At the r2SCAN+D3(BJ) level, AgCu2InS4 (I-42m) (on the lattice of AgCu2GaS4) shows a mean density of states in a window of roughly ±0.2 eV centred on E_F of 0.611 states/eV per atom. According to r2SCAN+D3(BJ)-ATM, SnPd5Se2 (I4/mmm, No. 139) (biaxial ε_∥ = +1.5%, (001) plane) has a mean density of states in a window of roughly ±0.2 eV centred on E_F of 0.476 states/eV per atom, a strain energy E_s of 2.360 meV atom⁻¹ and an average in-plane stress (tensile positive) of 1.243 GPa. At the r2SCAN level, ordered Cd0.4Hg0.6S0.6Se0.4 (Imm2, No. 44) (biaxial ε_∥ = +2.4%, (001) plane) shows a cell parameter a of 4.359 angstrom, a lattice parameter b of 4.363 angstrom, a c-axis length of 28.79 angstrom, a volumetric mass density of 6.556 g/cm^3, an average nearest-neighbor distance of 2.592 angstrom and a minimum first-shell distance around Hg of 2.583 angstrom. According to AK13, K2Ca2SbBi (P4mm) has an orientationally averaged electronic relative permittivity ε_r,∞ of 4.974 and a direction-averaged n(0) of 2.230. According to PET-OMAD-S (machine-learned potential), GaHgS2 (I4/mcm, No. 140) has a lowest optical phonon frequency at Γ (imaginary shown as negative) of -98.94 cm-1. At the PBEsol level, Ta2Nb2AsP3 (Pmm2) shows an enthalpy of formation of -0.97 eV/atom. At the MACE-MPA-0 (machine-learned potential) level, AlTiSc2N (P4/mmm, No. 123) shows a cell volume per atom of 16.2 Å^3/atom. At the MACE-MPA-0 (machine-learned potential) level, CuScTe2 (R3m, No. 160) shows a C44 of 16.95 GPa, a Poisson's ratio ν_H in the Hill approximation of 0.315, a longitudinal wave velocity of the polycrystalline aggregate of 3.830 km s⁻¹, a polycrystalline transverse sound velocity of 1.991 km s⁻¹ and a Debye characteristic temperature from elastic data of 221.4 K.